Computed values

Compound & Space group & System & Theory & Remark & Result \\
\hline
ZnCdS2(110) surface & Pmn21, no. 31 & 6.8 Å thick film & DFT-HSE06 & - & surface formation energy 0.3 J/m² \\
SnSi2Ge3 & Pmm2, no. 25 & Al_Sn center (site 2 of 2), 1 out of 8 & DFT (LDA) & - & calculated energy gap between occupied and unoccupied states 0.000 eV \\
Ag2YLa(110) surface & P4/mmm, no. 123 & 10.3 Å thick film & SCAN+rVV10 & - & electronic density of states near the Fermi level (within about 0.2 eV) 0.918 states/eV per atom \\
Rb2ReI6 & Fm-3m & (111) surface, 13.0 Å film & DFT-PBEsol & not the ground state & net spin moment 0.3 Bohr magnetons per atom \\
CdAl4Sb4S & R3m & (11-20) surface, 4.3 Å film & DFT-r2SCAN & - & IP 5.5 eV \\
NiFe7 & R-3m, no. 166 & neutral V_Ni center, 32 atoms per supercell & DFT-PBEsol & - & electronic density of states near the Fermi level (within about 0.4 eV) 1.077 states/eV per atom; spin polarization around the Fermi energy -2.10 %; net magnetic moment of the simulation cell (spin only) 67.04 Bohr magnetons; largest single-site spin moment (m_max) 2.560 Bohr magnetons \\
AgCoHf4 & P4/mmm, no. 123 & Au_Ag center, 1 out of 4 & DFT (LDA) & - & electronic density of states near the Fermi level (within about 0.4 eV) 0.779 states/eV per atom; net magnetic moment of the simulation cell (spin only) 0.001 Bohr magnetons; largest single-site spin moment (m_max) 0.000 Bohr magnetons \\
GaIn2N3 & P31m, no. 157 & - & mBJ & - & calculated widest DOS gap near the Fermi level EF 1.254 eV; calculated energy gap between occupied and unoccupied states 1.254 eV \\
Rb4CdCl6 & R-3c & K substituting for Rb (8-fold site), 1 in 16 & r²SCAN+SOC & doubtful: it includes the strain energy of another functional's geometry & substitution energy E_sub 0.1 eV \\
CoMn2B2 & Cmmm, no. 65 & Pd_Co center, 1 out of 6 & DFT-r2SCAN & - & substitution energy E_sub 0.6 eV \\
ZnSrSi & P63/mmc, no. 194 & Ge_Si center, 1 out of 8 & DFT-HSE06 & - & substitution energy E_sub -0.3 eV \\
RuCo3 & P-6m2 & (11-20) surface, 6.4 Å film & DFT-r2SCAN & doubtful: it includes the strain energy of another functional's geometry & surface formation energy 2.4 J/m² \\
LaF2I & R-3m & - & r²SCAN+D3(BJ) & - & cell length a 4.214 angstrom; c lattice constant 34.69 angstrom \\
PdWV & P4/nmm, no. 129 & - & PET-OMat-S (machine-learned potential) & - & second-order elastic constant C44 37.11 GPa; Poisson's ratio from the Hill-averaged bulk and shear moduli 0.445; longitudinal wave speed cL in a polycrystal 4.167 km s⁻¹; shear sound speed (polycrystalline) 1.312 km s⁻¹; elastic-constant Debye temperature TD 180.4 K \\
WCrVMnO8 & Cmm2, no. 35 & - & PBEsol+DMFT & - & maximum long-time d-shell magnetic moment in the paramagnetic phase 4.601 Bohr magnetons; instantaneous d-shell moment (maximum over sites) 4.646 Bohr magnetons \\
FrRb2Ag3As2 & R-3m & neutral F interstitial, 32-atom cell, from the pure elements & PET-MAD-S 1.6 (machine-learned potential) & - & formation enthalpy -3.5 eV \\
InCo2U2 & P4/mbm, no. 127 & Zn_In center, 25% Zn substitution & SG4 & - & electronic density of states near the Fermi level (within about 0.4 eV) 1.805 states/eV per atom \\
Nb3N & Pnma & Hf substituting for Nb (14-fold site), 1 in 24 & DFT (LDA) & - & electronic density of states near the Fermi level (within about 0.4 eV) 0.570 states/eV per atom \\
KDP-type H6AsNO4 & - & Si_As center, 1 out of 4 & DFT-PBEsol & doubtful: the cell's symmetry or starting geometry may have kept it from a lower structure & substitution energy E_sub -2.3 eV \\
Cu3AsS4 & P-43m, no. 215 & neutral Cl_i center, 32-atom simulation cell, with respect to the elemental phases & r²SCAN+SOC & doubtful: it includes the strain energy of another functional's geometry & formation enthalpy 1.4 eV \\
Bi2SrS4 & R-3m, no. 166 & Pb_Bi center, 1 out of 8 & r²SCAN+rVV10 & - & net magnetic moment of the simulation cell (spin only) 0.982 Bohr magnetons; largest single-site spin moment (m_max) 0.136 Bohr magnetons \\
Ga3NPSb & Imm2, no. 44 & - & DFT-PBEsol & - & electronic density of states near the Fermi level (within about 0.2 eV) 0.207 states/eV per atom \\
NiCo2Ta(0001) surface & R-3m, no. 166 & 6.2 Å thick film & DFT-HSE06 & doubtful & vacuum work function 4.7 eV \\
ZnCaGe(11-20) surface & P63/mmc, no. 194 & 4.2 Å thick film & r²SCAN+SOC & doubtful: it includes the strain energy of another functional's geometry & surface formation energy 1.0 J/m² \\
SnHf3Cd4O12 & P-1, no. 2 & - & DFT-PBEsol & - & directionally averaged hole effective mass (harmonic mean) 4.210 mₑ; formation energy referenced to the Pnma phases of CdSnO3 and CdHfO3 -2.653 meV per atom \\
TaTe4Cl & C2/c & - & rev-vdW-DF2 & - & Cl–neighbour distance averaged over the 2 closest atoms 2.858 angstrom \\
CuNi3Co6 & Amm2, no. 38 & - & EAM (force field) & - & V/N 11 Å³/atom \\
Bi5InLa2 & Cmmm, no. 65 & Ge_In center, 1 out of 4 & DFT-r2SCAN & - & cell length a 9.742 angstrom; b-axis lattice constant 9.896 angstrom; c lattice constant 5.078 angstrom; avg. dopant–NN distance (12 neighbors) 3.455 angstrom; lattice volume change on a per-atom basis -0.756 % \\
Al3Ga2As3Sb2(100) surface & I-4m2, no. 119 & 4.2 Å thick film & DFT-HSE06 & - & average nearest-neighbor distance ⟨dNN⟩ 2.463 angstrom; z_max − z_min of the slab's atomic positions 3.718 angstrom; minimum interatomic distance 2.387 angstrom \\
BiAlNi2Ti2(110) surface & I-42d, no. 122 & 4.1 Å thick film & DFT-PBEsol & - & surface formation energy 1.8 J/m² \\
Co2HfSc & P4/mmm, no. 123 & - & r²SCAN+rVV10 & - & electronic density of states near the Fermi level (within about 0.4 eV) 0.370 states/eV per atom; spin polarization around the Fermi energy 55.28 %; largest single-site spin moment (m_max) 1.196 Bohr magnetons \\
Pd2Ag2Al & I4/mmm & - & PET-OMAD-S (machine-learned potential) & - & K0 139 GPa \\